DFT results

(100) Mo6Ta2W surface (C2/m), d_slab = 12.2 Å | r2SCAN+SOC (remark: doubtful: it includes the strain energy of another functional's geometry) | surface formation energy 3.29 J m⁻²